Calculations on ferroelectric orthorhombic (Pca2_1) Hf$_{0.5}$Zr$_{0.5}$O$_{2}$(001) sandwiched between RuAl(110) electrodes under short-circuit conditions (8 cation planes thick, ordered alloy, CsCl-type RuAl strained to fit the film, abrupt single-domain model, polarization counted from cubic fluorite, with 1/2 O removed and 1/2 F added for each outermost cation at its top interface, polarized away from the top interface, planes counted from the interface that the polarization points away from) with r2SCAN+rVV10 (remark: not checked against measurements) yield a density of states at the Fermi level in cation plane 1 of 0.094 per eV per cation, a density of states at the Fermi level in cation plane 2 of 0.0045 per eV per cation, a density of states at the Fermi level in cation plane 3 of 0.00028 per eV per cation, a density of states at the Fermi level in cation plane 4 of 2.5e-05 per eV per cation, a density of states at the Fermi level in cation plane 5 of 4.3e-05 per eV per cation and a density of states at the Fermi level in cation plane 6 of 0.00047 per eV per cation.